Simulation summary

AuCsClF2(010) surface [C2/m], 9.8 Å film by SCAN+rVV10 (remark: doubtful: it includes the strain energy of another functional's geometry) -> E_surf 0.22 J m⁻²